AuCd2InSe4 (Cm, monoclinic) by r2SCAN => density 6.243 g cm⁻³, avg. NN distance rNN 2.590 angstrom, lattice parameter a 15.85 angstrom, b lattice parameter 4.297 angstrom, c-axis length 7.521 angstrom, β (conventional cell) 117.7 deg